Simulation summary

NbTiI₈ in C2 was studied in DFT-LDA, where its net magnetic moment μ equals 0.10 μB/atom.

Within DFT (PBE), MnLi₂O₂F in Cc is found to have a net magnetic moment μ of 0.67 μB/atom.